Formula  Space group  System  Theory  Remark  Result
MnFe2PtNi2  P4mm  biaxial ε∥ = +2%, (001) plane  r2SCAN  doubtful  magnetic moment 0.00 Bohr magnetons per atom
Ga5P2AsSb2  R3m  in the unit cell of Al5P2AsSb2  PBEsol  -  calculated bandgap 0.00 eV
Zn6Te5S  I222  -  r2SCAN  -  theoretical density 5.996 g/cc; mean nearest-neighbor separation 2.572 Å; lattice parameter a 4.263 Å; cell length b 7.243 Å; lattice parameter c 19.06 Å; average of the 4 shortest interatomic distances from the S site 2.439 Å
Sn3Pb3Se5Te  P4mm  -  r2SCAN  -  E_form -0.49 eV per atom
MgPd5Sn  P4/mmm  -  TASK  -  calculated bandgap 0.00 eV
Hg2Cd4S3Se3  P3m1  -  PBEsol  -  cell volume per atom 26.7 Å3/atom
WGeSi2O8  P3  -  optB88-vdW  -  DOS near EF (about ±0.4 eV) 0.443 states/eV per atom
ordered GaAs0.75Sb0.25  R3m  -  PBEsol  -  E_form -0.24 eV per atom
In7GaSe4S4  P3m1  biaxial ε∥ = +3%, (0001) plane  PET-MAD-S 1.6+D3(BJ) (machine-learned potential)  -  cell volume per atom 28.3 Å3/atom
Ti3MoPb2  Cmmm  -  HSE06  -  E_form -0.03 eV per atom
C42F28  P-1  -  SevenNet-0+D3(BJ) (machine-learned potential)  doubtful: it relaxed to a cell whose proportions differ from the given one's by over 8%  lowest optical phonon frequency at Γ (imaginary shown as negative) 26.78 cm-1
C24H15F6O8BiS8  P-1  -  rVV10  -  arithmetic mean of the Voigt and Reuss shear moduli 8.58 GPa; modulus of elasticity (Hill average) 23.12 GPa; Voigt-Reuss-Hill Poisson ratio ν_VRH 0.347
Ga3In4BN8  P3m1  -  r2SCAN  -  cell volume per atom 12.9 Å3/atom
Cr2Ru3Ga  P4/mmm  -  PBEsol  -  magnetic moment 0.51 Bohr magnetons per atom
WMoP2Sb2  Cm  biaxial ε∥ = +1.2%, (001) plane  r2SCAN  -  cell volume per atom 18.2 Å3/atom
InGe2Te3  Immm  -  HISS+SOC  -  DOS near EF (about ±0.2 eV) 0.289 states/eV per atom